First-principles data

According to HSE06 on r2SCAN geometries, a Zn atom (bonded to 5 O; 3.82 Å from the defect) at interstitial H (charge +1; as a hydroxyl; nearest metals Zn at 2.4 Å, Ga at 2.6 Å, Ga at 2.6 Å, In at 3.1 Å and Zn at 3.2 Å) in amorphous InGaZnO4 of low density (5.53 g/cm³) (remark: such values missed their lab check; a learned potential made the glass) has a ⁶⁷Zn NQCC (C_Q) of -21.3 MHz.